Crystal & Space group & Theory & Volume per atom [Å3/atom] \\
\hline
tetragonal Au1 In1 Ni2 & I-4m2 & r²SCAN & 14.5 \\